DFT results

F interstitial in amorphous In-Zn-O (In:Zn = 5:1), fluoride site in the -1 state, F–cation distances 2.17 Å (In), 2.27 Å (Zn), 2.35 Å (Zn), E_F at the CB edge, vs. ½F2 | HISS (remark: a learned potential made the glass; not checked against measurements; one site in one model) | charged-state formation energy (q = -1): -3.03 eV
gaseous MnOCl⁺, sextet, rearranged, cation of: chlorooxomanganese | ωB97X-D3(BJ) (remark: a ground state's spin is unsure) | Mn-O internuclear distance: 1.842 Å | Mn-Cl internuclear distance: 2.404 Å | Cl–Mn–O angle: 45 deg
the gas-phase dissociative ionization e⁻ + Bi(vinyl)2 → Bi(vinyl)⁺ + C2H3 + 2 e⁻ | ωB97M-V//ωB97X-D3(BJ) (remark: not checked against measurements) | thermodynamic threshold energy at 0 K: 9.65 eV
clean Si0.75Ge0.25(001)-2×1, band of the Si-Ge stretch of GeH3 bonded to Si (mixed with the motion of the slab's own bonds; one mode per cell) at the reacting site after the step GeH4(g) → GeH3* + H* (at the two atoms of one dimer (bare Si and bare Si)), 2.4 nm² cell | rev-vdW-DF2 (remark: not checked against measurements; the product may have lower forms) | IR band intensity per simulation cell (electric field along the surface normal): 0.0 km/mol
a free-standing (001) film of 6 cation layers cut from tetragonal (P42/nmc) Hf0.5Zr0.5O2, indexed on a 3.6 × 3.6 × 5.2 Å cell, Hf and Zr in alternate planes, 1×2 cell, bare | HSE06 on r2SCAN+rVV10 geometries (remark: this method missed its lab check; it may have no barrier to the lower form; only metastable; the k-mesh can miss a band edge) | mean bulk-based ionization potential (IP) of the top and bottom surfaces: 8.94 eV
free pair of neutral technetium and indium atoms, lowest-lying state found, taken as positive with the positive pole at In | scalar-relativistic r2SCAN | dipole moment at R = 0.35 Å: -0.83 D | dipole moment at R = 0.4 Å: -2.25 D | dipole moment at R = 0.45 Å: -2.98 D | dipole moment at R = 0.5 Å: -3.23 D | dipole moment at R = 0.6 Å: -4.81 D | dipole moment at R = 0.7 Å: -4.81 D
a Ge dangling bond (backed by two Si and one Ge) with added F near the interface of SiO2 on relaxed Si0.25Ge0.75(001), 0.9 Å into the Si0.25Ge0.75 from interface 1 | HSE06 (remark: one site in one model) | total spin magnetic moment (q = 0): 0.00 μ_B | length of the shortest bond formed by the F atom, with Ge, charge state 0: 1.77 Å | net atomic charge on the F atom from IAO population analysis, charge state 0: -0.54 e
biaxially strained (−1.5%) clean Ge(001)-(2×1), reaction BH3(g) → BH2* + H* (dissociative adsorption) at the two atoms of one dimer (bare Ge and bare Ge), 2.48 nm² surface cell | rev-vdW-DF2//r2SCAN+rVV10 (remark: not checked against measurements) | adsorption energy before reaction (negative if bound): -1.17 eV
am-InGaZnO4, O atom (neighbours Zn at 1.84 Å (which has 4 O), Ga at 1.91 Å (5 O), In at 2.15 Å (6 O)), quenched structure 1, no defects, broadening of 1 eV, energy axis shifted so the ZnO peak matches experiment | r2SCAN with a full core hole (remark: not checked against measurements; a learned potential made the glass) | O K-edge XANES peak height (absolute cross section, peak 1 of 4): 0.83 Mb | absolute height of the 2nd of 4 peaks in the oxygen K-edge absorption spectrum: 0.79 Mb | O K-edge absorption cross section at the 3rd of 4 peaks: 0.74 Mb | oxygen K-edge X-ray absorption cross section at peak 4 of 4: 0.80 Mb
CHCHNH2 adsorbed on Al/Ni-terminated NiAl(110) | rev-vdW-DF2 | q_Bader(ads): -1.01 e | ΔΦ_ads at an area of 0.94 nm² per adsorbate: -0.97 eV | highest-frequency harmonic mode of the adsorbate: 3356 1/cm
near-interface Ge dangling bond backed by three Ge, Al2O3 on Ge(001), 0.7 Å into the Ge from interface 1, the upper (001) face of Ge against Al2O3, total charge +1, reaction: Ge-H + H on an anion → bare Ge + H2 | r2SCAN + harmonic transition-state theory (remark: one path at one site in one model; an end point may not be fully relaxed; only H's modes are counted; no tunnelling; not checked against measurements) | H/D KIE for the reverse step at 125 °C: 1.7 | H/D KIE for the reverse step at 400 °C: 1.8
the aqueous conversion of [Fe(C3H4N2)(H2O)5]²⁺ (octahedral, quintet, ligand bound by 1 ring N, protonated at ring N) to [Fe(C3H4N2)(H2O)4]²⁺ (trigonal bipyramidal, quintet, ligand bound by 1 ring N, protonated at ring N), balanced by liquid water; ligand, in any protonation state: pyrazole | LC-ωPBE-D3(BJ)/SMD//B3LYP-D4 with no outer waters (remark: not checked against measurements) | ΔG° at 25 °C: 8.7 kJ mol⁻¹
amorphous In-Ga-Zn-O (In:Ga:Zn = 2:2:1), O atom (bonded to 1 In and 2 Ga; 2.80 Å from the defect) at interstitial H (charge +1; as a hydroxyl; nearest metals Ga at 2.5 Å, Ga at 2.5 Å, In at 2.6 Å, Ga at 2.7 Å and In at 3.1 Å) | r2SCAN (remark: such values missed their lab check; a learned potential made the glass) | ¹⁷O QCC (C_Q): 5.07 MHz | η (EFG): 0.53
adsorbate-free Al(111), C atom (bonded to 3 H and N; one of 8 alike) of intact adsorbed Hf(NMe2)4, adsorption density 0.91 nm⁻² | r2SCAN ΔSCF on r2SCAN+rVV10 geometries (remark: not checked against measurements; the hole is probably overscreened in this small cell) | work-function-corrected C 1s BE shift (adsorbate-free surface Φ added) relative to C bonded to 3 H and N in gas-phase TDMAHf: -1.09 eV | final-state (screening) part of the C 1s shift (relative to C bonded to 3 H and N in gaseous Hf(NMe2)4, after adding the adsorbate-free surface's work function): -2.07 eV
bare Cu(111), reaction [C2H5O]* + MoO2Cl2 → Cl* + [C2H5O]MoO2Cl at a full inhibitor layer of ethanol (bound by EtOH → C2H5O* + ½ H2; 4.7 per nm²), 1.48 nm² cell, gas at 10 Pa | transition-state theory on r2SCAN+rVV10 (remark: not checked against measurements; a higher saddle may lie on the way; with estimated vibrations) | log10(net TOF / s⁻¹) at 250 °C, without competing reactions: 4.2 | log10(net TOF / s⁻¹) at 400 °C, without competing reactions: 4.2 | log10(net TOF / s⁻¹) at 550 °C, without competing reactions: 4.1
am-Ga2O3, Ga atom (bonded to 4 O; 3.19 Å from the defect) at an O vacancy (charge 0; the missing O was bonded to 3 Ga; nearest metals Ga at 1.4 Å, Ga at 1.5 Å, Ga at 2.3 Å, Ga at 3.2 Å and Ga at 3.6 Å) | r2SCAN (remark: such values missed their lab check; a learned potential made the glass) | nuclear quadrupole coupling constant C_Q of ⁷¹Ga: -10.0 MHz | η (EFG): 0.68
the reaction Ru(CH2CHCHCH2)(CO)3* → Ru(CH2CHCHCH)(CO)3* + H* on Ru(0001) | RPBE//rev-vdW-DF2 (remark: this method puts whole depositions too far uphill) | ΔE_r (each adsorbed species calculated separately): -0.28 eV
PSG with a 1:8 P:Si atomic ratio (modeled as Si32P4O74), one CO molecule, lowest-energy site in one cell, centered 3.05 Å from the nearest atom of the pristine glass, shortest O–O contact 3.08 Å | rev-vdW-DF2 on r2SCAN+rVV10 geometries (remark: not checked against measurements; the glass is a bond-switching model) | solution energy (relative to the free gas, negative if bound): -0.26 eV
monoclinic HfO2 (P21/c), F_{O}–H_{i} complex, charge -1, spin 1/2, on the O site with 3 Hf at a mean 2.08 Å, about C1 symmetry, nucleus: Hf with 6 O at 2.10 to 2.20 Å and 1 F at 2.19 Å, with the most spin | HSE06 (remark: hardly checked against measurements for such a metal; this charge is never the stable one; the orbital term is left out, and may be large; the isotropic part lacks core polarization) | A_iso(¹⁷⁷Hf): -8.48 MHz | dipolar ¹⁷⁷Hf hyperfine coupling constant T (A∥ = a_iso + 2T): 6.82 MHz
WSi2, step edge parallel to [1-10] between (110) terraces, C11b structure, unreconstructed, one layer high, from the vicinal (2 2 -1) surface with terraces 15.6 Å wide, third lowest-energy edge termination in PBEsol at midway chemical potentials, whose least coordinated atom is W with 5 neighbours, with 1 fewer Si atom per period than the crystal and its terraces would have, for the Si atom with 7 neighbours within 3.13 Å | PBEsol | outward relaxation perpendicular to the vicinal surface relative to the bulk-terminated position: 0.01 Å | mean bond-length relaxation (d − d_bulk)/d_bulk: 0.0 %
4H-SiC, point defect W_{Si}, lowest-energy configuration for each charge state | r2SCAN (remark: not checked against measurements) | ε(+/0) − E_v: 1.31 eV | pressure derivative of the (+1/0) level position above the valence-band maximum: 8 meV/GPa | linear pressure coefficient of E_CBM − ε(+1/0): -6 meV/GPa [measured: SiC (4H, P63mc): defect level below the conduction band 1.45 eV (for W, deep donor (+/0), approximate optical photoionization threshold, photo-induced absorption threshold)]
otherwise clean GaN(10-10), with one In atom in the nearest like top site that isn't bonded to the site, reaction H* + H* → H2(g) (recombinative desorption) at two bonded surface atoms (Ga-H and N-H), 1.32 nm² cell | transition-state theory on RPBE//r2SCAN+rVV10 (remark: r2SCAN+rVV10 missed its lab check on barriers) | log10[k(700 °C)/s⁻¹]: 1.7 | log10[k(900 °C)/s⁻¹]: 3.7 | log10[k(1100 °C)/s⁻¹]: 5.1
Li7Sn2 (Cmmm), r2SCAN structure, axes c < a < b | LAK + Boltzmann transport with a constant mean free path (remark: not checked against measurements) | transverse Lorentz-force magnetoresistance Δρ/ρ (mean over three axes, B × MFP = 100 T nm): 2.1 % | transverse Lorentz-force magnetoresistance Δρ/ρ (mean over three axes, B × MFP = 1000 T nm): 58 % | orbital Δρ_∥/ρ_0 averaged over three axes at Bℓ = 100 T·nm: 0.66 % | orbital Δρ_∥/ρ_0 averaged over three axes at Bℓ = 1000 T·nm: 19 %
In-Ga-O in the amorphous phase (In:Ga at. ratio 3:1), O atom (bonded to 3 In and 1 Ga; 2.62 Å from the defect) at an O vacancy holding two H (charge 0; as two H on metals; the missing O was bonded to 1 In and 2 Ga; nearest metals Ga at 1.9 Å, Ga at 2.0 Å, In at 2.3 Å, In at 3.2 Å and Ga at 3.2 Å) | LAK on r2SCAN geometries (remark: such values missed their lab check; a learned potential made the glass; the sign means little, as η is near 1) | ¹⁷O QCC (C_Q): 2.09 MHz